TlIn3Ga4C6 [Pm] by DFT-r2SCAN => mean distance from Ga to its 3 nearest neighbours 2.066 Å, mean distance from Tl to its 3 nearest neighbours 2.253 Å
Ba3Sr3Ir3Al2Ga [Cm] by DFT-PBEsol => mean distance from Ga to its 3 nearest neighbours 2.512 Å, mean distance from Al to its 3 nearest neighbours 2.481 Å